Computed values

crystal & symmetry & functional & result \\
\hline
CaGeBr & R$\bar{3}$m, No. 166 & r2SCAN+rVV10 & electron density of states mass 1.0 m_e; effective density of conduction states at 300 K 2.6e+19 per cm³; distance to the next conduction band 1.06 eV; hole mass 0.63 m_e; hole density of states mass 0.63 m_e; effective density of valence states at 300 K 1.3e+19 per cm³ \\
Hf$_2$PdPtSn$_2$ & Pm, No. 6 & r2SCAN & electron density of states mass 0.70 m_e; effective density of conduction states at 300 K 1.5e+19 per cm³; distance to the next conduction band 0.16 eV; hole mass 0.67 m_e; hole density of states mass 2.3 m_e; effective density of valence states at 300 K 9e+19 per cm³ \\
LiTcO4·3H2O & P63mc & r2SCAN+rVV10 & electron density of states mass 32 m_e; effective density of conduction states at 300 K 4.6e+21 per cm³; distance to the next conduction band 0.00 eV; hole mass 6.7 m_e; hole density of states mass 10 m_e; effective density of valence states at 300 K 8.5e+20 per cm³ \\
La$_2$MnTiS$_6$ & P2$_1$/c, No. 14 & r2SCAN & electron density of states mass 5.0 m_e; effective density of conduction states at 300 K 2.8e+20 per cm³; distance to the next conduction band of its spin 0.00 eV; hole mass 3.1 m_e; hole density of states mass 2.5 m_e; effective density of valence states at 300 K 9.9e+19 per cm³ \\
K$_2$Sc$_2$ZrS$_6$ & C2/m, No. 12 & r2SCAN+rVV10 & electron density of states mass 2.1 m_e; effective density of conduction states at 300 K 7.8e+19 per cm³; distance to the next conduction band 0.29 eV; hole mass 0.69 m_e; hole density of states mass 1.8 m_e; effective density of valence states at 300 K 6.2e+19 per cm³ \\
Pt$_3$TeO$_8$ & P6$_3$mc, No. 186 & r2SCAN & electron density of states mass 3.4 m_e; effective density of conduction states at 300 K 1.6e+20 per cm³; distance to the next conduction band 0.21 eV; hole mass 1.2 m_e; hole density of states mass 1.7 m_e; effective density of valence states at 300 K 5.7e+19 per cm³ \\
UTl$_2$NaCl$_6$ & C2/m & r2SCAN+U & electron density of states mass 0.49 m_e; effective density of conduction states at 300 K 8.7e+18 per cm³; distance to the next conduction band of its spin 0.87 eV; distance to the conduction bottom of the other spin 0.03 eV; hole density of states mass 20 m_e; effective density of valence states at 300 K 2.3e+21 per cm³ \\
Na3SmY2S6 & C2/m & r2SCAN & electron density of states mass 1.4 m_e; effective density of conduction states at 300 K 4.2e+19 per cm³; distance to the next conduction band 0.39 eV; hole mass 1.2 m_e; hole density of states mass 2.5 m_e; effective density of valence states at 300 K 1e+20 per cm³ \\
Ba$_2$Cu$_2$NbNdO$_8$ & P4/mmm, no. 123 & r2SCAN & electron density of states mass 1.7 m_e; effective density of conduction states at 300 K 5.7e+19 per cm³; distance to the next conduction band of its spin 0.00 eV; hole mass 0.65 m_e; hole density of states mass 3.4 m_e; effective density of valence states at 300 K 1.5e+20 per cm³ \\
KBaTaO$_4$ & I4mm, No. 107 & r2SCAN & electron density of states mass 1.5 m_e; effective density of conduction states at 300 K 4.7e+19 per cm³; distance to the next conduction band 1.64 eV; hole mass 2.4 m_e; hole density of states mass 4.2 m_e; effective density of valence states at 300 K 2.1e+20 per cm³ \\
LiFe(SeO$_4$)Cl & P2$_1$/m, No. 11 & r2SCAN+U & electron density of states mass 0.68 m_e; effective density of conduction states at 300 K 1.4e+19 per cm³; distance to the next conduction band of its spin 0.43 eV; hole density of states mass 23 m_e; effective density of valence states at 300 K 2.8e+21 per cm³; distance to the next valence band of its spin 0.00 eV \\
Mg$_4$B$_6$O$_{12}$Se & I$\bar{4}$3m, No. 217 & r2SCAN & electron density of states mass 0.47 m_e; effective density of conduction states at 300 K 8.2e+18 per cm³; distance to the next conduction band 2.31 eV; hole mass 3.6 m_e; hole density of states mass 6.7 m_e; effective density of valence states at 300 K 4.4e+20 per cm³ \\
CsKMn$_2$Cl$_6$ & C2/c, No. 15 & r2SCAN+U+rVV10 & electron density of states mass 0.59 m_e; effective density of conduction states at 300 K 1.1e+19 per cm³; distance to the next conduction band of its spin 0.20 eV; hole mass 18 m_e; hole density of states mass 12 m_e; effective density of valence states at 300 K 1.1e+21 per cm³ \\
NaBaZr$_2$F$_{11}$ & I4$_1$/a, No. 88 & r2SCAN & electron density of states mass 23 m_e; effective density of conduction states at 300 K 2.8e+21 per cm³; distance to the next conduction band 0.00 eV; hole mass 21 m_e; hole density of states mass 12 m_e; effective density of valence states at 300 K 1.1e+21 per cm³ \\
Tl$_2$PtS$_2$ & Pbam, No. 55 & r2SCAN & electron density of states mass 0.68 m_e; effective density of conduction states at 300 K 1.4e+19 per cm³; distance to the next conduction band 0.31 eV; hole mass 0.53 m_e; hole density of states mass 0.64 m_e; effective density of valence states at 300 K 1.3e+19 per cm³ \\
C$_7$H$_{14}$O$_2$Cl$_2$ & P1, No. 1 & r2SCAN+rVV10 & electron density of states mass 1.6 m_e; effective density of conduction states at 300 K 5.2e+19 per cm³; distance to the next conduction band 0.10 eV; hole mass 6.7 m_e; hole density of states mass 15 m_e; effective density of valence states at 300 K 1.5e+21 per cm³ \\
Fr2CuF6 & I4/mmm & r2SCAN & electron density of states mass 5.2 m_e; effective density of conduction states at 300 K 2.9e+20 per cm³; distance to the conduction bottom of the other spin 0.53 eV; hole mass 42 m_e; hole density of states mass 16 m_e; effective density of valence states at 300 K 1.6e+21 per cm³ \\
C$_{10}$H$_{17}$NO$_6$ & P2$_1$, No. 4 & r2SCAN+rVV10 & electron density of states mass 16 m_e; effective density of conduction states at 300 K 1.6e+21 per cm³; distance to the next conduction band 0.00 eV; hole mass 16 m_e; hole density of states mass 8.5 m_e; effective density of valence states at 300 K 6.2e+20 per cm³ \\
Al2HfO5 & Cmcm & r2SCAN & electron density of states mass 1.4 m_e; effective density of conduction states at 300 K 4.1e+19 per cm³; distance to the next conduction band 0.25 eV; hole mass 1.3 m_e; hole density of states mass 1.6 m_e; effective density of valence states at 300 K 4.9e+19 per cm³ \\
CsK$_2$As & Fm$\bar{3}$m, No. 225 & r2SCAN+rVV10 & electron density of states mass 0.19 m_e; effective density of conduction states at 300 K 2.1e+18 per cm³; distance to the next conduction band 0.75 eV; hole mass 1.1 m_e; hole density of states mass 11 m_e; effective density of valence states at 300 K 9.6e+20 per cm³ \\
Tl$_6$SI$_4$ & P4/mnc, No. 128 & r2SCAN+rVV10 & electron density of states mass 0.34 m_e; effective density of conduction states at 300 K 4.9e+18 per cm³; distance to the next conduction band 0.22 eV; hole mass 0.40 m_e; hole density of states mass 0.44 m_e; effective density of valence states at 300 K 7.2e+18 per cm³ \\
Mg$_3$V$_4$(PO$_4$)$_6$ & P$\bar{1}$, No. 2 & r2SCAN+U & electron density of states mass 24 m_e; effective density of conduction states at 300 K 3e+21 per cm³; distance to the next conduction band of its spin 0.01 eV; hole density of states mass 20 m_e; effective density of valence states at 300 K 2.2e+21 per cm³; distance to the next valence band of its spin 0.02 eV \\
Ba$_4$MnSn$_3$O$_{12}$ & Im$\bar{3}$m, No. 229 & r2SCAN+U & electron density of states mass 2.2 m_e; effective density of conduction states at 300 K 8.4e+19 per cm³; distance to the next conduction band of its spin 0.05 eV; distance to the conduction bottom of the other spin 1.11 eV; hole mass 2.5 m_e; hole density of states mass 3.5 m_e \\
LiAgPd$_2$F$_8$ & Cmmm, No. 65 & r2SCAN & electron density of states mass 2.3 m_e; effective density of conduction states at 300 K 9e+19 per cm³; distance to the next conduction band of its spin 0.58 eV; hole mass 2.1 m_e; hole density of states mass 6.5 m_e; effective density of valence states at 300 K 4.2e+20 per cm³ \\
Ba2ReF8 & C2/m & r2SCAN & electron density of states mass 26 m_e; effective density of conduction states at 300 K 3.4e+21 per cm³; distance to the next conduction band of its spin 0.21 eV; hole density of states mass 27 m_e; effective density of valence states at 300 K 3.6e+21 per cm³; distance to the next valence band of its spin 0.04 eV \\
Na$_2$SrNpF$_8$ & I$\bar{4}$m2, No. 119 & r2SCAN & electron density of states mass 31 m_e; effective density of conduction states at 300 K 4.4e+21 per cm³; distance to the next conduction band of its spin 0.00 eV; distance to the conduction bottom of the other spin 0.98 eV; hole density of states mass 38 m_e; effective density of valence states at 300 K 5.9e+21 per cm³ \\
Ag3ReBr7 & Cm & r2SCAN+rVV10 & electron density of states mass 3.1 m_e; effective density of conduction states at 300 K 1.4e+20 per cm³; distance to the next conduction band of its spin 0.05 eV; hole mass 3.6 m_e; hole density of states mass 5.0 m_e; effective density of valence states at 300 K 2.8e+20 per cm³ \\
orthorhombic distrontium germanide & - & r2SCAN & electron density of states mass 0.35 m_e; effective density of conduction states at 300 K 5.3e+18 per cm³; distance to the next conduction band 0.29 eV; hole mass 0.61 m_e; hole density of states mass 1.4 m_e; effective density of valence states at 300 K 4.2e+19 per cm³ \\
TlFeW$_2$O$_8$ & P$\bar{3}$m1, No. 164 & r2SCAN+U & electron density of states mass 6.7 m_e; effective density of conduction states at 300 K 4.4e+20 per cm³; distance to the next conduction band of its spin 0.07 eV; hole mass 4.7 m_e; hole density of states mass 11 m_e; effective density of valence states at 300 K 8.9e+20 per cm³ \\
C$_6$H$_3$Cl$_2$OTl & P2$_1$/c, No. 14 & r2SCAN+rVV10 & electron density of states mass 4.3 m_e; effective density of conduction states at 300 K 2.3e+20 per cm³; distance to the next conduction band 0.00 eV; hole mass 8.5 m_e; hole density of states mass 8.5 m_e; effective density of valence states at 300 K 6.2e+20 per cm³ \\
Na3Li(NO3)4 & R32 & r2SCAN & electron density of states mass 2.2 m_e; effective density of conduction states at 300 K 8.1e+19 per cm³; distance to the next conduction band 0.63 eV; hole mass 13 m_e; hole density of states mass 30 m_e; effective density of valence states at 300 K 4.1e+21 per cm³ \\
Rb2NbI4Br2 & C2/m & r2SCAN+rVV10 & electron density of states mass 2.5 m_e; effective density of conduction states at 300 K 9.9e+19 per cm³; distance to the next conduction band of its spin 0.07 eV; hole mass 9.9 m_e; hole density of states mass 11 m_e; effective density of valence states at 300 K 8.7e+20 per cm³ \\